Simulation summary

[RPBE//rev-vdW-DF2] SiHCl₂* dissociation to SiHCl* + Cl* at the (111) surface of iridium: activation barrier from the adsorbed reactant = 0.49 eV
[RPBE//rev-vdW-DF2] loss of one F atom from adsorbed SiHF₂ to the surface, forming SiHF* and F*, on Si-terminated MoSi₂(112) in the tetragonal phase (remark: the saddle is mainly another motion than the bond's breaking): activation barrier from the adsorbed reactant = 0.67 eV
[rev-vdW-DF2] the reaction HCOOH* → HCOO* + H* on Mo(110) (remark: this method missed its lab check): activation barrier from the adsorbed reactant = 0.60 eV, energy of the transition state relative to the gas-phase reactant = -1.09 eV
[r2SCAN+rVV10//rev-vdW-DF2] the reaction CH3CH(CH3)OH* → CH3C(CH3)OH* + H* on Ru(0001) (remark: the same calculation in rev-vdW-DF2 missed its lab check): activation barrier from the adsorbed reactant = 0.78 eV, energy of the transition state relative to the gas-phase reactant = -0.32 eV
[rev-vdW-DF2] AlH₂I* dissociation to AlHI* + H* on the (110) face of the γ phase of TiAl, Al-terminated (remark: this method missed its lab check; a bond is so stretched that an adsorbate may be little more than its pieces): activation barrier from the adsorbed reactant = 0.15 eV
[RPBE//rev-vdW-DF2] reaction NiCp(NO)* → Ni(Cp)* + NO* on Si-terminated NiSi2(111): activation barrier from the adsorbed reactant = 0.41 eV, energy of the transition state relative to the gas-phase reactant = 0.22 eV
[RPBE//rev-vdW-DF2] scission of surface-bound Ti(NH)Br₂ into surface-bound TiBr₂ and NH on the N/Ti termination of TiN(100) (remark: the saddle has no imaginary mode on a rigid slab; the barrier may be too low, as DFT didn't follow the whole path): activation barrier from the adsorbed reactant = 2.71 eV
[RPBE//rev-vdW-DF2] the reaction CH3CH2CH2CH3* → CH3CH2CH2CH2* + H* on Al-terminated Al3Ti(110) (remark: the reactant is unbound in this method, so this means little): activation barrier from the adsorbed reactant = 1.87 eV
[RPBE//rev-vdW-DF2] Cp-to-CHCHCHCHCH conversion on Rh(111) (both species adsorbed): activation barrier from the adsorbed reactant = 1.23 eV
[r2SCAN+rVV10//rev-vdW-DF2] the reaction CH2CN* → CHCN* + H* on Cu(111) (remark: the same calculation in rev-vdW-DF2 missed its lab check): activation barrier from the adsorbed reactant = 1.32 eV
[RPBE//rev-vdW-DF2] surface decomposition of SiI₃* to SiI₂* + I* on the Si termination of TiSi₂(111) in the C54 phase: activation barrier from the adsorbed reactant = 0.02 eV
[RPBE//rev-vdW-DF2] surface decomposition of CO₂* to CO* + O* on the Al termination of Al₃Ta(110) (remark: the saddle has no imaginary mode on a rigid slab): activation barrier from the adsorbed reactant = 0.16 eV, energy of the transition state relative to the gas-phase reactant = -0.03 eV
[rev-vdW-DF2] the reaction CH3CH2CH2CH2* → CH3CH2CH2CH* + H* on Ni/Si-terminated NiSi(010) (axes b < a < c) (remark: this method missed its lab check): activation barrier from the adsorbed reactant = 1.41 eV
[r2SCAN+rVV10//rev-vdW-DF2] reaction Al(N(CH₃)₂)Cl₂* → AlCl₂* + N(CH₃)₂* on Al/Ni-terminated NiAl(110) (remark: the same calculation in rev-vdW-DF2 missed its lab check): activation barrier from the adsorbed reactant = 1.05 eV, energy of the transition state relative to the gas-phase reactant = -1.30 eV
[RPBE//rev-vdW-DF2] the reaction SiI3N(C(CH3)(NCH3))(CH3)* → Me-amd* + SiI3* on Ni-terminated δ-Ni2Si(100) (axes b < a < c), Me-amd: N,N'-dimethylacetamidinate (remark: a lower, chelated state may have been missed; the path may rise further; only an estimate, as no saddle converged; further bonds break past the saddle): activation barrier from the adsorbed reactant = 0.14 eV
[r2SCAN+rVV10//rev-vdW-DF2] CH₃CH(CH₃)NC(CH₃)NC(CH₂)CH₃* → CH₃CH(CH₃)NC(CH₃)NC(CH)CH₃* + H* on Co/Si-terminated CoSi(100) (remark: the same calculation in rev-vdW-DF2 missed its lab check; the slab's lower magnetic state isn't used): activation barrier from the adsorbed reactant = 1.36 eV